Calculated properties

Compound  Symmetry  Theory  Ni(II) ³T2 crystal-field band energy [eV]  Position of the ³A_2(³F) → ³T_1(³F) band of Ni²⁺ [eV]  E(³T_1(P)) of Ni²⁺ [eV]
Ta2MgO6  Pbcn, orthorhombic  NEVPT2  0.906  1.58  3.21
triclinic Mg2B2O5  -  NEVPT2  1.017  1.73  3.34